At the ωB97M-V//r2SCAN+rVV10 level, the reaction Hf-O-H* + Sn(NMe2)4 → Hf-O-Sn(NMe2)3* + HNMe2 (next cycle's ligand exchange; following O-H* + HfCl4 → O-HfCl3* + HCl and then O-HfCl3* + H2O → O-HfCl2(OH)* + HCl and then O-HfCl2(OH)* + H2O → O-HfCl(OH)2* + HCl and then O-HfCl(OH)2* + H2O → O-Hf(OH)3* + HCl; the grafted Hf is bonded to one O and one OH of the surface) on α-cristobalite SiO2(101) with 4.9 single silanols per nm² (1.63 nm² cell) (remark: r2SCAN+rVV10 missed its lab check on barriers) shows a ΔE‡ (from the adsorbed state) of 0.15 eV, an apparent activation energy (TS relative to the separated reactants) of -1.42 eV, a ΔE‡_rev (adsorbed products) of 0.92 eV and an overall reaction barrier, maximum energy rise from any state to a subsequent state, including product desorption of 1.25 eV.